## ordered Zn0.5Cd0.5SnO3 (space group R3)
rSCAN results
remark: doubtful: it includes the strain energy of another functional's geometry
energy of mixing from CdSnO3 and ZnSnO3 in the R-3 structure: 10.25 meV/atom